DFT results

formula, symmetry, functional, narrowing of the HSE06 gap on aligning the spins [eV], HSE06 gap with parallel spins [eV]
Ba2FeTaO6, Fm-3m, HSE06 hybrid DFT, 0.54, 2.90
pseudo-hollandite Cr₅TlS₈, -, HSE06 hybrid DFT, 0.30, 1.55